First-principles data

Within r²SCAN, a Ga atom (bonded to 5 O; 2.74 Å from the defect) at an O vacancy holding one H (charge +1; as H on metal; the missing O was bonded to 3 In and 1 Zn; nearest metals In at 2.1 Å, In at 2.1 Å, In at 2.5 Å, Zn at 2.7 Å and Ga at 3.1 Å) in a-InGaZnO4 cooled at a rate of 3 × 10¹² K/s (remark: such values missed their lab check; a learned potential made the glass) is found to have a quadrupole coupling C_Q of ⁷¹Ga of 20.9 MHz and a field-gradient asymmetry η of 0.23.
A Ga atom (bonded to 4 O at 1.85 to 1.90 Å) (the lower in coupling of 2 such) in amorphous 2:2:1 indium-gallium-zinc oxide (defect-free, quenched sample 7) was studied in HSE06 on r²SCAN geometries (remark: such values missed their lab check; a learned potential made the glass), where its quadrupole coupling C_Q of ⁷¹Ga equals 11.3 MHz.
Within r²SCAN, a Ga atom (bonded to 4 O at 1.78 to 1.94 Å) in amorphous 1:2:1 indium-gallium-zinc oxide (defect-free, quenched sample 1) (remark: such values missed their lab check; a learned potential made the glass) is found to have a quadrupole coupling C_Q of ⁷¹Ga of 22.6 MHz and a field-gradient asymmetry η of 0.57.
A Ga atom (bonded to 5 O; to 4 O without the defect; 3.67 Å from the defect) at an O vacancy (charge 0; the missing O was bonded to 3 Ga; nearest metals Ga at 1.6 Å, Ga at 1.6 Å, Ga at 1.9 Å, Ga at 3.4 Å and Ga at 3.5 Å) in amorphous Ga2O3 was studied in LAK on r²SCAN geometries (remark: such values missed their lab check; a learned potential made the glass), where its quadrupole coupling C_Q of ⁷¹Ga equals -33.4 MHz.
A Ga atom (neighbours O at 1.90, 1.90 and 1.91 Å; H at 1.56 Å; nearest metal Ga at 2.92 Å; 1.56 Å from the defect) at an O vacancy holding one H (charge -1; as H on metal; the missing O was bonded to 1 In and 2 Ga; nearest metals Ga at 1.4 Å, In at 1.9 Å, Ga at 2.1 Å, In at 3.4 Å and Ga at 3.5 Å) in amorphous In-Ga-Zn oxide (In:Ga:Zn = 1:4:1) was studied in LAK on r²SCAN geometries (remark: such values missed their lab check; a learned potential made the glass; metals trap two of the electrons, and in HSE06 such forms are almost never as stable as charge +1), where its quadrupole coupling C_Q of ⁷¹Ga equals 38.9 MHz and its field-gradient asymmetry η equals 0.56.
Within LAK on r²SCAN geometries, a Ga atom (bonded to 5 O at 1.83 to 2.08 Å) in amorphous 4:2:3 indium-gallium-zinc oxide (defect-free, quenched sample 6) (remark: such values missed their lab check; a learned potential made the glass) is found to have a quadrupole coupling C_Q of ⁷¹Ga of -13.5 MHz.
A Ga atom (bonded to 5 O; to 4 O without the defect; 3.61 Å from the defect) at an O vacancy (charge +2; the missing O was bonded to 4 Ga; nearest metals Ga at 1.9 Å, Ga at 2.1 Å, Ga at 2.2 Å, Ga at 2.4 Å and Ga at 3.6 Å) in amorphous oxide of Ga and Zn in the atomic ratio 5:1 was studied in r²SCAN (remark: such values missed their lab check; a learned potential made the glass; the sign means little, as η is near 1), where its quadrupole coupling C_Q of ⁷¹Ga equals -15.4 MHz and its field-gradient asymmetry η equals 0.90.
A Ga atom (bonded to 4 O at 1.83 to 1.89 Å) in amorphous 1:3:2 indium-gallium-zinc oxide (defect-free, quenched sample 2) was studied in r²SCAN with semicore states (remark: such values missed their lab check; a learned potential made the glass), where its quadrupole coupling C_Q of ⁷¹Ga equals 16.7 MHz.